gaseous SeI4, name: selenium tetraiodide | binary-encounter-Bethe (BEB) theory on G0W0 levels//ωB97X-D3(BJ) (remark: not checked against measurements) | total electron-impact ionization cross section at 10 eV: 1.34 Å² | total electron-impact ionization cross section at 12 eV: 4.67 Å² | total electron-impact ionization cross section at 15 eV: 10.0 Å² | total electron-impact ionization cross section at 20 eV: 16.8 Å² | total electron-impact ionization cross section at 30 eV: 24.3 Å² | total electron-impact ionization cross section at 50 eV: 27.9 Å²
gaseous Sn(SH)2, name: bis(sulfanyl)tin | binary-encounter-Bethe (BEB) theory on G0W0 levels//ωB97X-D3(BJ) (remark: not checked against measurements) | total electron-impact ionization cross section at 10 eV: 0.316 Å² | total electron-impact ionization cross section at 12 eV: 1.66 Å² | total electron-impact ionization cross section at 15 eV: 3.99 Å² | total electron-impact ionization cross section at 20 eV: 7.44 Å² | total electron-impact ionization cross section at 30 eV: 11.4 Å² | total electron-impact ionization cross section at 50 eV: 13.5 Å²
gaseous PtCl, name: platinum monochloride | binary-encounter-Bethe (BEB) theory on G0W0 levels//ωB97X-D3(BJ) (remark: not checked against measurements) | total electron-impact ionization cross section at 10 eV: 0.110 Å² | total electron-impact ionization cross section at 12 eV: 0.999 Å² | total electron-impact ionization cross section at 15 eV: 2.85 Å² | total electron-impact ionization cross section at 20 eV: 5.47 Å² | total electron-impact ionization cross section at 30 eV: 8.61 Å² | total electron-impact ionization cross section at 50 eV: 10.9 Å²
gaseous Sn(vinyl)2, name: divinyltin | binary-encounter-Bethe (BEB) theory on G0W0 levels//ωB97X-D3(BJ) (remark: not checked against measurements) | total electron-impact ionization cross section at 10 eV: 0.515 Å² | total electron-impact ionization cross section at 12 eV: 1.85 Å² | total electron-impact ionization cross section at 15 eV: 3.94 Å² | total electron-impact ionization cross section at 20 eV: 7.47 Å² | total electron-impact ionization cross section at 30 eV: 12.1 Å² | total electron-impact ionization cross section at 50 eV: 15.2 Å²